Calculated properties

## polar orthorhombic HfO$_2$ (space group Pca2$_1$), Al–vacancy complex (Al$_\text{Hf}$–v$_\text{O}$), charge +2, spin 1/2, on the O site with 4 Hf at a mean 2.18 Å, about C1 symmetry, nucleus: Hf with 7 O at 2.05 to 2.28 Å, 3.7 Å from the atom with the most spin
r2SCAN on HSE06 geometries results
remark: the electron may be partly the host's own
∫(ρ↑ − ρ↓) dV over the atom's Voronoi cell: -0.001 electrons

## ordered Hf$_{0.5}$Zr$_{0.5}$O$_2$ (space group Pc), Ga–Si complex (Ga$_\text{Hf}$–Si$_\text{Hf}$), polar orthorhombic phase, Hf and Zr in alternate (001) planes, charge 0, spin 1/2, about C1 symmetry, nucleus: Hf with 7 O at 2.10 to 2.27 Å, 3.61 Å from the atom with the most spin
HSE06 results
remark: a lower, rearranged state exists
∫(ρ↑ − ρ↓) dV over the atom's Voronoi cell: 0.000 electrons

## 4H-SiC (space group P63mc), Cl on C's site next to Ga on Si's site, 4H polytype, charge -1, spin 1/2, on the hexagonal site of C and the hexagonal site of Si, about C1 symmetry, nucleus: C with 4 Si at 1.87 to 1.90 Å, 4.38 Å from the atom with the most spin
r2SCAN on HSE06 geometries results
∫(ρ↑ − ρ↓) dV over the atom's Voronoi cell: 0.015 electrons

## diamond cubic Si (space group Fd-3m), Au on Si's site next to interstitial Cr, charge -1, spin 2, about Cs symmetry, nucleus: Cr with 9 Si at 2.48 to 2.80 Å and 1 Au at 2.59 Å, part of the defect and with the most spin
DD-PBE0 on HSE06 geometries results
remark: sensitive to the k-mesh
∫(ρ↑ − ρ↓) dV over the atom's Voronoi cell: 3.363 electrons

## α-Ge, substitutional Co (Co$_\text{Ge}$), at the measured lattice, charge 0, spin 1/2, about C3v symmetry, nucleus: Ge with 4 Ge at 2.45 Å, 6.18 Å from the atom with the most spin, mean of 3 alike
HSE06 results
remark: may be spin-contaminated
∫(ρ↑ − ρ↓) dV over the atom's Voronoi cell: -0.008 electrons
N$_s$↑ − N$_s$↓ in the atom's PAW sphere: 0.002 electrons
N$_p$↑ − N$_p$↓ in the atom's PAW sphere: -0.008 electrons

## cubic GaP, O–Si complex (O$_\text{P}$–Si$_\text{Ga}$), charge +1, spin 1/2, about Cs symmetry, nucleus: Ga with 4 P at 2.36 to 2.37 Å, 3.78 Å from the atom with the most spin, mean of 2 alike
HSE06 results
remark: this charge is never the stable one
∫(ρ↑ − ρ↓) dV over the atom's Voronoi cell: 0.016 electrons
N$_s$↑ − N$_s$↓ in the atom's PAW sphere: 0.005 electrons
N$_p$↑ − N$_p$↓ in the atom's PAW sphere: 0.007 electrons
integrated d spin density inside the atomic PAW sphere: 0.003 electrons

## wurtzite AlN (space group P6$_3$mc), Au substituting for Al (Au$_\text{Al}$), charge +1, spin 3/2, about C3v symmetry, nucleus: Al with 4 N at 1.87 to 1.89 Å, 3.17 Å from the atom with the most spin, mean of 6 alike
DD-PBE0 on HSE06 geometries results
∫(ρ↑ − ρ↓) dV over the atom's Voronoi cell: 0.006 electrons

## β-Si3N4 (space group P63/m), interstitial Rh, charge -2, spin 1/2, about C3h symmetry, nucleus: Si with 4 N at 1.77 to 1.85 Å and 1 Rh at 2.47 Å, 2.47 Å from the atom with the most spin, mean of 3 alike
r2SCAN on HSE06 geometries results
remark: this charge is never the stable one
∫(ρ↑ − ρ↓) dV over the atom's Voronoi cell: 0.063 electrons

## cubic C (space group Fd-3m), substitutional Pd (Pd$_\text{C}$), charge +1, spin 1/2, about C3v symmetry, nucleus: C with 4 C at 1.49 to 1.56 Å and 1 Pd at 2.51 Å, 1.49 Å from the atom with the most spin, mean of 3 alike
r2SCAN on HSE06 geometries results
∫(ρ↑ − ρ↓) dV over the atom's Voronoi cell: -0.003 electrons

## rutile SnO$_2$ (space group P4$_2$/mnm), Tc substituting for Sn (Tc$_\text{Sn}$), charge +1, spin 1, about C2h symmetry, nucleus: Sn with 6 O at 2.05 to 2.14 Å, 3.73 Å from the atom with the most spin, mean of 4 alike
r2SCAN on HSE06 geometries results
∫(ρ↑ − ρ↓) dV over the atom's Voronoi cell: 0.004 electrons

## A-La$_2$O$_3$, Zr–vacancy complex (Zr$_\text{La}$–v$_\text{O}$), charge -2, spin 3/2, on the O site with 4 La at a mean 2.39 Å, about C3v symmetry, nucleus: La with 7 O at 2.36 to 2.79 Å, 3.7 Å from the atom with the most spin
r2SCAN on HSE06 geometries results
∫(ρ↑ − ρ↓) dV over the atom's Voronoi cell: 0.153 electrons

## monoclinic ZrO$_2$ (space group P2$_1$/c), Cl–N complex (Cl$_\text{O}$–N$_\text{O}$), charge -1, spin 1/2, on the O site with 4 Zr at a mean 2.21 Å and the O site with 3 Zr at a mean 2.09 Å, about C1 symmetry, nucleus: Zr with 7 O at 2.06 to 2.30 Å, 5.56 Å from the atom with the most spin
DD-PBE0 on HSE06 geometries results
∫(ρ↑ − ρ↓) dV over the atom's Voronoi cell: 0.005 electrons

## cubic GaAs, O–Te complex (O$_\text{As}$–Te$_\text{As}$), charge +1, spin 1/2, about C1 symmetry, nucleus: Ga with 4 As at 2.45 Å, 4.05 Å from the atom with the most spin, the lower in isotropic coupling's size of 2 such
r2SCAN on HSE06 geometries results
remark: this charge is never the stable one
∫(ρ↑ − ρ↓) dV over the atom's Voronoi cell: 0.024 electrons